Computed values

Within RPBE, interfacial diffusion of Si at the Cu(111)/TaN(0001) coincidence interface with N-terminated WC-type TaN (4:3 supercell match, relative rotation 30°, with the strain (-0.6% and -0.6%) applied to TaN) (remark: the same calculation in r2SCAN missed its lab check; an idealized interface) is found to have a [1̄01] diffusion activation energy, migration plus any defect formation of 1.00 eV, a [12̄1] diffusion activation energy, migration plus any defect formation of 1.00 eV, an activation energy in the easiest direction minus the bulk value of -0.56 eV and a segregation-corrected activation energy difference, Qgb + E_seg − Q_bulk (easiest direction) of -1.04 eV. An O atom (bonded to 1 In, 2 Ga and 1 Zn; 3.36 Å from the defect) at interstitial H (charge -1; as H on metal; nearest metals Ga at 1.8 Å, In at 1.9 Å, Ga at 2.8 Å, Ga at 3.0 Å and Zn at 3.2 Å) in amorphous In-Ga-Zn oxide (In:Ga:Zn = 1:4:1) was studied in LAK on r2SCAN geometries (remark: such values missed their lab check; a learned potential made the glass; usually not the lowest form at this charge), where its ¹⁷O quadrupolar coupling constant C_Q equals -3.27 MHz. a single Bi adatom at an A step (with a square microfacet) of Al(111) was studied in transition-state theory on r2SCAN+rVV10 (remark: this method missed its lab check on barriers; the prefactor is assumed, and may be tenfold off), where its per-path rate constant for interlayer exchange down the step at 25 °C equals 32000 s⁻¹, its per-path rate constant for interlayer exchange down the step at 100 °C equals 1.1e+06 s⁻¹, its per-path rate constant for interlayer exchange down the step at 250 °C equals 6.2e+07 s⁻¹ and its per-path rate constant for interlayer exchange down the step at 400 °C equals 5.8e+08 s⁻¹. Within HSE06, a substitutional chromium impurity at the magnesium site (Cr_Mg) in magnesia (MgO) (charge +1, spin 3/2, about Oh symmetry, nucleus: O with 1 Cr at 2.02 Å and 5 Mg at 2.12 to 2.21 Å, 2.02 Å from the atom with the most spin, mean of 6 alike) is found to have an isotropic ¹⁷O hyperfine constant A_iso of 1.15 MHz, a ¹⁷O anisotropic HFCC A_aniso (A∥ = A_iso + 2A_aniso) of 1.60 MHz, a ¹⁷O quadrupolar coupling constant CQ of -2.24 MHz, an EFG asymmetry parameter η of 0.00, a Voronoi atomic spin population ρ of 0.024 electrons and an integrated s spin density inside the atomic PAW sphere of -0.001 electrons.